- Gd3Fe5O12 (space group Ia-3d): r²SCAN+U nearest-neighbour bond length d(Fe–O) 1.87 Å, nearest-neighbour bond length d(Gd–O) 2.38 Å
- PbMgGeCl6 (space group P-31c): r²SCAN+rVV10 nearest-neighbour bond length d(Mg–Cl) 2.50 Å, nearest-neighbour bond length d(Ge–Cl) 2.65 Å, nearest-neighbour bond length d(Pb–Cl) 2.89 Å
- NbRu3P2 (space group Pmc21): r2SCAN nearest-neighbour bond length d(Ru–P) 2.24 Å, nearest-neighbour bond length d(Nb–P) 2.52 Å
- C12H8N4Nd2O14 (space group C2/c): r²SCAN+rVV10 nearest-neighbour bond length d(O–H) 0.98 Å, nearest-neighbour bond length d(N–H) 1.03 Å, nearest-neighbour bond length d(C–H) 1.08 Å, nearest-neighbour bond length d(C–O) 1.25 Å, nearest-neighbour bond length d(C–N) 1.32 Å, nearest-neighbour bond length d(Nd–O) 2.38 Å